Computed values

Within DFT-r2SCAN, Y2Ru3Cu (R-3m) is found to have a resistivity times mean free path, ρλ (along c) of 19.89 10⁻¹⁶ Ω m².

Within GW (G₀W₀@HSE06), ZrPtS2Se2 (C2/m) is found to have a calculated smallest direct gap of 1.396 eV.

PdMg (R-3m) was studied in DFT-PBEsol, where its density of states within about 0.4 eV of the Fermi level equals 0.378 states/eV per atom, its elastic constant C11 equals 173.2 GPa, its elastic constant C12 equals 82.55 GPa, its elastic constant C13 equals 60.92 GPa, its elastic constant C33 equals 197.1 GPa and its elastic constant C44 equals 20.50 GPa.

Within DFT-PBEsol, Nb2CuSn (P4/mmm) is found to have an elastic constant C33 of 251.8 GPa, an elastic constant C44 of 103.2 GPa, a Drude plasma energy (mean over directions) of 5.131 eV, a Drude plasma energy (in the basal plane) of 5.339 eV, a Drude plasma energy (along c) of 4.689 eV and a resistivity times mean free path, ρλ (mean over directions) of 12.58 10⁻¹⁶ Ω m².

Within PET-OMAD-S (machine-learned potential), BiInO3 (bismuth indate) (R3c) (remark: without LO-TO splitting) is found to have a highest zone-center phonon frequency of 584 cm-1.

Within MS0, α-germanium monotelluride (+3% uniaxial deformation along [11-20]) is found to have a calculated smallest direct gap of 0.448 eV.

Within DFT-HSE06, In4LaY (F-43m) is found to have a volume of 26 Å³/atom.

Within optB88-vdW, YRhPtPd (Pmmm) is found to have a density of states within about 0.2 eV of the Fermi level of 1.114 states/eV per atom and a mean Fermi velocity of 3.186 10⁵ m/s.

Sr2CaMg6N6 (P-31m) was studied in LMBJ, where its calculated band gap equals 3.3 eV.

TiPt6Pd (P4/mmm) (at 10 GPa) was studied in EAM (force field), where its volume equals 15 Å³/atom.

Within DFT-r2SCAN, W2MoGeC4 (P3m1) ((11-20) biaxial strain, ε = +1%) is found to have a density of states within about 0.2 eV of the Fermi level of 0.470 states/eV per atom, an energy relative to the unstrained cell of 2.669 meV/atom and a mean in-plane stress, positive in tension of 3.550 GPa.

In4Sb3Bi (P-43m) ((001) biaxial strain, ε = +4.5%) was studied in LDA+SOC, where its lowest optical phonon at the zone centre (negative if imaginary) equals 31.19 cm⁻¹.

Within DFT (LDA), PtRhCuAl3 (I4/mmm) is found to have a formation energy of -0.8 eV/atom.

Within PBEsol+SOC, Nb4Mo (I4/m) is found to have a density of states within about 0.2 eV of the Fermi level of 1.166 states/eV per atom.

Within WC, SrAg2Te2 (P-3m1) (remark: doubtful: the cell is unstable against strain in DFT) is found to have an elastic constant C11 of 53.23 GPa, an elastic constant C12 of 58.16 GPa, an elastic constant C13 of 37.34 GPa, an elastic constant C33 of 64.36 GPa and an elastic constant C44 of -27.09 GPa.

TaMnIr2 (I-4m2) was studied in PBEsol+SOC (remark: not the ground state), where its net magnetic moment equals 0.6 μB/atom.